First-principles data

formula; symmetry; functional; result
SrCaIrAuIn4; P1; r2SCAN; mean distance from Ca to its 13 nearest neighbours 3.400 Å
Ca3LaRh4Sn8; Cm; r2SCAN; "mean distance from Ca to its 13 nearest neighbours 3.371 Å; mean distance from La to its 13 nearest neighbours 3.388 Å"